DFT results

crystal	symmetry	case	method	remark	result	experiment
(100)-oriented orthorhombic Ga₃NAs₂ surface	Imm2, orthorhombic	film 7.5 angstroms in thickness	r²SCAN+D4	-	ionization energy 5.47 eV	-
(100)-oriented orthorhombic TiCoSi surface	Pnma, orthorhombic	film 12.2 angstroms in thickness	MACE-MPA-0 (machine-learned potential)	-	surface energy 2.80 J/m²	-
trigonal ordered Sn₀.₅Si₀.₅C	P3m1, trigonal	-	DFT-PBE	-	lowest optical phonon at the zone centre (negative if imaginary) 83.18 cm⁻¹; mean electronic relative permittivity 8.408	-
ZrMoS4	P-6m2	neutral S-on-Mo antisite, 24-atom cell	GFN1-xTB (tight binding)	doubtful: it relaxed to a cell whose proportions differ from the given one's by over 8%	density of states within about 0.4 eV of the Fermi level 0.338 states/eV per atom	-
bct C	I4/mmm	neutral C interstitial, 32-atom cell	hybrid DFT (HSE06)	doubtful	calculated widest gap near the Fermi level 1.498 eV	undoped C (diamond, Fd-3m): band gap 5.3 eV (298 K)
Ag	-	(0001) film, about 12 Å thick, with gold in place of the outermost silver	DFT-PBEsol	-	mean distance to the nearest neighbour 2.857 Å; height between the outermost atoms 9.366 Å; distance from a replaced site to the nearest atom of the rest of the film 2.886 Å	-
triclinic Li₂BaSrB₆S₁₂	P1, triclinic	-	PBE+D3	-	calculated band gap 2.83 eV	-
monoclinic YCI	C2/m, monoclinic	-	PBE+D3(BJ)	-	density of states within about 0.2 eV of the Fermi level 0.285 states/eV per atom	-
(112̄0)-oriented hcp Y surface	-	film 9.0 angstroms in thickness	DFT (r2SCAN)	doubtful: it includes the strain energy of another functional's geometry	surface energy 1.08 J/m²	-
monoclinic ZrGe₂Si₃N₈	C2/m, monoclinic	-	MACE-MPA-0 (machine-learned potential)	-	formation energy -0.49 eV per atom	-
A-type Sc₂O₃	-	N_O defect (6-fold site), 16.7% N doping	PBE0	-	calculated widest gap near the Fermi level 2.482 eV; calculated gap between filled and empty levels 1.382 eV; net spin moment of the cell 1 μB; largest spin moment on one atom 0.722 μB	undoped Sc2O3 (Ia-3): band gap 6.0 eV (approximate)
Sc5InN6	P-3m1	neutral Li interstitial, 36-atom cell, from the pure elements	DFT (LDA)	doubtful: it includes the strain energy of another functional's geometry	formation energy 1.76 eV	-
monoclinic ordered Hf₀.₅Ti₀.₅Si	P2₁/m, monoclinic	-	DFT (LDA)	-	calculated band gap 0.00 eV	-
hexagonal TaMo₂C₃	P6̄m2, hexagonal	S_C defect (site 4 of 4), 16.7% S doping	DFT-PBE	-	density of states within about 0.4 eV of the Fermi level 0.205 states/eV per atom	-
BaSrTiSnO6	F-43m	-	DFT (LDA)	-	mean electronic relative permittivity 5.079	-
rhombohedral InGaAl₂Se₆	R3, rhombohedral	-	DFT (LDA)	-	volume 21.4 Å³ per atom	-